[r2SCAN+rVV10] ZnO (wurtzite), fully relaxed cell: static permittivity perpendicular to c (at fixed strain) = 8.72, static permittivity along c (at fixed strain) = 9.52
[HSE06 ΔSCF on r2SCAN geometries] amorphous InGaZnO4, In atom (neighbours O at 2.04, 2.07, 2.12, 2.20 and 2.33 Å; nearest metal Zn at 3.24 Å), defect-free, quenched sample 6 (remark: not checked against measurements; a learned potential made the glass): core-level In 3d binding-energy shift (relative to its element's mean in the defect-free film) = -0.31 eV
[hybrid DFT (HSE06)] wurtzite AlN with Lu on 4.17% of the cation sites, stress-free, one quasi-random Al46Lu2N48 cell, single domain (remark: not checked against measurements): piezoelectric constant e33 = 1.60 C/m², piezoelectric constant e31 = -0.62 C/m², piezoelectric constant e15 = -0.33 C/m², piezoelectric constant e31,f of a clamped film = -1.14 C/m²
[r2SCAN+rVV10] β-Si3N4(0001) with 6.0 NH2 and 6.0 NH per nm², reaction N-H* + MoF6 → N-MoF5* + HF (first ligand exchange), 1.50 nm² cell: Bader charge of the reacting H atom at the transition state = 0.62 e, Bader charge of the reacting Mo atom at the transition state = 3.04 e, Bader charge of the reacting F atom at the transition state = -0.72 e